Relaxed structures from a DFT study of the reaction N-Zr(NMe2)3* + NH3 + NH3 → N-Zr(NH2)(NMe2)2* + HNMe2 + NH3 (co-reactant's ligand exchange; following N-H* + Zr(NMe2)4 → N-Zr(NMe2)3* + HNMe2; the grafted Zr is bonded to one NH and one NH2 of the surface) on β-Si3N4(0001) with 6.0 NH2 and 6.0 NH per nm²

They can include metastable forms, forms that only their symmetry keeps from distorting, and reference structures, such as a clean host or a free molecule. Many lattices were held, and may come from another functional. Learned potentials proposed many of the starting structures, and made any amorphous part.

A slab (4 C, 58 H, 72 N, 45 Si and 1 Zr atoms), relaxed in r2SCAN+rVV10 with the first 60 atoms held:
180
Lattice="13.1581 0 0 -6.5791 11.3953 0 0 0 27.5" pbc="T T F"
H 10.907 0.976 6
H 6.859 1.361 6
H 1.971 1.461 6
H 4.328 4.775 6
H 0.28 5.159 6
H 8.55 5.26 6
H -2.251 8.573 6
H 6.859 8.958 6
H 1.971 9.058 6
H 4.546 1.866 6.36
H -0.657 2.727 6.36
H 9.268 3.005 6.359
H -2.033 5.664 6.36
H 5.922 6.525 6.36
H 2.69 6.803 6.359
H 4.546 9.463 6.36
H -0.657 10.323 6.36
H -3.89 10.602 6.359
N 8.772 0 7.197
Si 10.487 0.212 7.197
Si 7.731 1.378 7.197
Si 1.52 2.207 7.197
N -0.203 2.392 7.197
N 4.609 2.426 7.197
N 8.752 2.779 7.197
N 2.193 3.798 7.197
Si 3.908 4.011 7.197
Si 1.152 5.177 7.197
Si 8.099 6.006 7.197
N -1.97 6.225 7.197
N 6.376 6.19 7.197
N 2.173 6.577 7.197
N -4.386 7.597 7.197
Si -2.672 7.809 7.197
Si 7.731 8.975 7.197
Si 1.52 9.804 7.197
N -0.203 9.989 7.197
N 4.609 10.023 7.197
N -4.406 10.375 7.197
N 4.386 0 8.649
N 10.985 1.02 8.649
N 1.97 1.372 8.649
N 6.782 1.406 8.649
Si 5.059 1.591 8.649
Si -1.152 2.42 8.649
Si 9.251 3.586 8.649
N -2.193 3.798 8.649
N 4.406 4.818 8.649
N 0.203 5.205 8.649
N 8.549 5.171 8.649
Si -1.52 5.39 8.649
Si 5.427 6.218 8.649
Si 2.672 7.384 8.649
N 4.386 7.597 8.649
N -2.173 8.617 8.649
N 1.97 8.969 8.649
N 6.782 9.003 8.649
Si 5.059 9.188 8.649
Si -1.152 10.017 8.649
Si -3.908 11.183 8.649
Si 10.491 0.198 10.099
Si 7.741 1.389 10.1
Si 1.507 2.213 10.091
N -0.218 2.389 10.09
N 4.614 2.414 10.098
N 8.758 2.795 10.096
N 2.192 3.8 10.135
Si 3.912 4.004 10.103
Si 1.157 5.193 10.109
Si 8.085 6.009 10.101
N -1.958 6.212 10.099
N 6.36 6.192 10.093
N 2.181 6.593 10.097
N -4.386 7.599 10.13
Si -2.664 7.796 10.103
Si 7.737 8.988 10.103
Si 1.507 9.803 10.101
N -0.217 9.987 10.093
N 4.619 10.011 10.095
N -4.398 10.39 10.096
N 2.193 11.394 10.126
N 10.981 1.006 11.55
N 1.968 1.379 11.54
Si 5.078 1.582 11.549
Si -1.173 2.407 11.541
N 6.797 1.409 11.554
Si 9.245 3.61 11.555
N -2.193 3.801 11.649
N 4.402 4.811 11.552
N 0.222 5.212 11.564
N 8.536 5.183 11.555
Si -1.495 5.389 11.565
Si 5.416 6.213 11.555
Si 2.665 7.4 11.563
N -2.168 8.6 11.556
N 1.952 8.976 11.557
N 6.798 9.027 11.559
Si 5.077 9.189 11.56
Si -1.159 10 11.554
Si -3.906 11.195 11.555
N -2.188 11.39 11.646
N 4.385 7.603 11.651
N -0.161 2.403 12.914
N 4.571 2.461 12.922
N 8.743 2.739 12.937
N 6.432 6.24 12.926
N -1.998 6.257 12.948
N 2.166 6.529 12.947
N -0.154 10.013 12.937
N 4.567 10.061 12.939
Si 10.479 0.237 13.021
Si 7.729 1.368 13.012
Si 1.53 2.225 12.971
Si 3.921 4.041 13.03
Si 8.125 6.022 13.017
Si -2.671 7.825 13.024
Si 7.728 8.974 13.025
Si 1.542 9.807 13.021
N -4.409 10.348 12.951
Si 1.128 5.174 13.058
N 8.769 0.004 13.177
N 2.209 3.796 13.2
N -4.378 7.613 13.179
H 9.507 2.679 13.614
H -0.514 3.077 13.596
H 2.917 6.483 13.639
H 6.093 6.922 13.607
H 4.147 9.429 13.623
H -3.657 10.294 13.639
H -0.534 10.638 13.644
H -2.39 5.629 13.65
H 4.669 1.916 13.768
N 10.872 1.148 14.426
N 4.379 4.924 14.424
N 8.684 5.193 14.425
N -2.233 8.732 14.435
N 6.727 8.9 14.429
N 2.109 8.985 14.424
N 6.741 1.354 14.451
N 1.792 1.502 14.549
N 0.293 4.976 14.523
H 5.351 5.197 14.485
H 8.394 4.233 14.552
H 1.825 8.026 14.568
H -1.242 8.859 14.595
H 6.045 9.633 14.568
H 1.277 0.631 14.651
H 11.811 1.427 14.679
H 6.376 2.256 14.735
H 2.759 1.294 14.776
H -0.444 5.634 14.752
H 7.224 0.937 15.238
H 10.337 0.899 15.247
H 4.047 4.48 15.286
H 8.608 5.72 15.286
H -2.684 8.391 15.276
H 7.207 8.67 15.289
H 2.109 9.513 15.286
Zr 1.177 3.606 15.925
H 1.138 6.765 16.277
H 3.752 2.353 16.399
N 3.142 3.138 16.598
N -0.294 2.383 16.731
H -1.664 3.976 16.731
H 12.265 0.352 16.897
H 10.748 2.38 16.886
H 0.856 0.648 17.007
C -1.534 2.985 17.175
C -0.125 1.054 17.271
C 1.207 6.459 17.323
H 3.543 3.637 17.385
N 1.059 5.026 17.434
H 2.174 6.814 17.721
H 0.419 6.987 17.889
H -1.565 3.099 18.272
H -0.199 1.047 18.372
C 1.096 4.61 18.82
H 0.943 3.531 18.905
H 2.064 4.847 19.298
H 0.317 5.115 19.415

A slab (4 C, 58 H, 72 N, 45 Si and 1 Zr atoms), relaxed in r2SCAN+rVV10 with the first 60 atoms held:
180
Lattice="13.1581 0 0 -6.5791 11.3953 0 0 0 27.5" pbc="T T F"
H 10.907 0.976 6
H 6.859 1.361 6
H 1.971 1.461 6
H 4.328 4.775 6
H 0.28 5.159 6
H 8.55 5.26 6
H -2.251 8.573 6
H 6.859 8.958 6
H 1.971 9.058 6
H 4.546 1.866 6.36
H -0.657 2.727 6.36
H 9.268 3.005 6.359
H -2.033 5.664 6.36
H 5.922 6.525 6.36
H 2.69 6.803 6.359
H 4.546 9.463 6.36
H -0.657 10.323 6.36
H -3.89 10.602 6.359
N 8.772 0 7.197
Si 10.487 0.212 7.197
Si 7.731 1.378 7.197
Si 1.52 2.207 7.197
N -0.203 2.392 7.197
N 4.609 2.426 7.197
N 8.752 2.779 7.197
N 2.193 3.798 7.197
Si 3.908 4.011 7.197
Si 1.152 5.177 7.197
Si 8.099 6.006 7.197
N -1.97 6.225 7.197
N 6.376 6.19 7.197
N 2.173 6.577 7.197
N -4.386 7.597 7.197
Si -2.672 7.809 7.197
Si 7.731 8.975 7.197
Si 1.52 9.804 7.197
N -0.203 9.989 7.197
N 4.609 10.023 7.197
N -4.406 10.375 7.197
N 4.386 0 8.649
N 10.985 1.02 8.649
N 1.97 1.372 8.649
N 6.782 1.406 8.649
Si 5.059 1.591 8.649
Si -1.152 2.42 8.649
Si 9.251 3.586 8.649
N -2.193 3.798 8.649
N 4.406 4.818 8.649
N 0.203 5.205 8.649
N 8.549 5.171 8.649
Si -1.52 5.39 8.649
Si 5.427 6.218 8.649
Si 2.672 7.384 8.649
N 4.386 7.597 8.649
N -2.173 8.617 8.649
N 1.97 8.969 8.649
N 6.782 9.003 8.649
Si 5.059 9.188 8.649
Si -1.152 10.017 8.649
Si -3.908 11.183 8.649
N 8.773 -0.001 10.132
Si 10.494 0.2 10.101
Si 7.738 1.389 10.101
Si 1.505 2.209 10.101
N -0.22 2.392 10.096
N 4.616 2.413 10.094
N 8.759 2.791 10.094
N 2.191 3.799 10.13
Si 3.912 3.999 10.102
Si 1.157 5.19 10.104
Si 8.085 6.007 10.101
N -1.964 6.21 10.094
N 6.361 6.19 10.095
N 2.181 6.591 10.092
N -4.385 7.597 10.132
Si -2.664 7.798 10.101
Si 7.739 8.988 10.102
Si 1.506 9.804 10.102
N -0.219 9.989 10.095
N 4.619 10.011 10.094
N -4.398 10.39 10.095
N 4.386 0.003 11.649
N 10.991 1.002 11.556
N 1.948 1.376 11.555
N 6.795 1.418 11.555
Si 5.075 1.591 11.557
Si -1.163 2.408 11.557
Si 9.242 3.6 11.555
N 10.962 3.796 11.65
N 4.411 4.799 11.552
N 0.214 5.226 11.56
N 8.529 5.173 11.555
Si -1.506 5.382 11.552
Si 5.415 6.202 11.556
Si 2.673 7.399 11.551
N 4.39 7.597 11.643
N -2.163 8.598 11.557
N 1.952 8.971 11.556
N 6.796 9.017 11.556
Si 5.078 9.183 11.554
Si -1.163 10.008 11.556
Si -3.913 11.2 11.557
N -0.156 2.425 12.94
N 4.572 2.46 12.939
N 8.75 2.723 12.939
N -2.044 6.236 12.938
N 6.416 6.208 12.942
N 2.197 6.519 12.931
N -0.156 10.021 12.937
N 4.564 10.048 12.936
N -4.402 10.318 12.936
Si 10.477 0.224 13.016
Si 7.721 1.361 13.019
Si 1.542 2.213 13.019
Si 3.9 4.029 13.022
Si 1.151 5.166 13.029
Si 8.108 6.006 13.016
Si -2.689 7.825 13.016
Si 7.723 8.96 13.019
Si 1.539 9.805 13.017
N 8.772 -0.001 13.184
N 2.194 3.8 13.171
N 8.767 7.593 13.179
H 4.156 1.827 13.623
H 9.512 2.671 13.617
H -0.507 3.077 13.64
H -2.546 5.605 13.57
H 2.977 6.446 13.587
H 6.07 6.875 13.632
H 4.144 9.413 13.616
H -3.65 10.279 13.625
H -0.489 10.713 13.611
H -0.652 5.81 14.211
N 10.916 1.127 14.423
N 6.715 1.281 14.422
N 2.109 1.377 14.415
N 4.299 4.929 14.429
N 0.176 5.235 14.446
N 8.691 5.173 14.417
N -2.23 8.721 14.42
N 6.725 8.893 14.429
N 2.1 8.964 14.416
H 1.862 7.987 14.515
H -1.245 8.943 14.49
H 1.799 0.429 14.573
H 11.898 1.314 14.573
H 6.053 2.03 14.572
H 8.37 4.224 14.559
H 6.059 9.645 14.553
H 5.256 5.141 14.662
H 3.695 4.799 15.233
H 10.467 0.813 15.274
H 7.19 1.021 15.275
H 2.137 1.921 15.265
H 8.65 5.711 15.273
H -2.565 8.323 15.289
H 7.244 8.719 15.281
H 2.091 9.465 15.293
H 10.954 3.684 15.904
H 0.274 8.151 16.323
Zr 0.456 5.409 16.464
H 3.479 3.064 16.857
C 11.088 3.535 16.978
N 0.155 7.388 16.982
H 1.73 2.848 17.111
N 2.357 4.858 17.102
H 11.154 2.449 17.161
H 4.397 5.423 17.231
C 2.598 3.458 17.395
H 3.227 6.749 17.375
H 10.178 3.893 17.489
N -0.892 4.223 17.456
C 3.409 5.702 17.633
H -0.298 7.758 17.809
H 2.773 3.287 18.471
H 3.478 5.627 18.731
C -0.676 4.027 18.874
H -0.544 2.961 19.125
H 0.229 4.553 19.209
H -1.519 4.404 19.475
